Computed values

Calculations on the reaction OH* → O* + H* (ligand's decomposition on a metal; following H2O → OH* + H) on bare Pt(111) (1.07 nm² cell) with transition-state theory on rev-vdW-DF2//r2SCAN+rVV10 (remark: not checked against measurements; its electronic state is in doubt) yield a log k (base 10, s⁻¹), 100 °C of 1.8, a log k (base 10, s⁻¹), 200 °C of 4.2, a log k (base 10, s⁻¹), 300 °C of 5.7 and a log k (base 10, s⁻¹), 400 °C of 6.8.